Computed values

compound, symmetry, system, functional, remark, WF [eV]
GaAl3N3Sb, P3m1, "two-dimensional (2D) nanosheet, 2 layers", HISS+SOC, doubtful, 4.83
Au3GaSn, P21/m, "(100) surface, 10.9 Å film", r2SCAN+SOC, -, 4.62